Crystal, Symmetry, Case, Theory, Valence band maximum below the vacuum level [eV]
SnGe(110) surface, F-43m, "film thickness: 4.4 Å, termination: H", DFT (PBE), 4.94
Ga5P2As3(11-20) surface, R3m, 3.9 Å thick, DFT (PBE), 5.24
Hf2SSe3, C2/m, "sheet, 3L", optB88-vdW, 5.90
BN, P-6m2, "sheet, 3L", HSE06@PBE, 6.59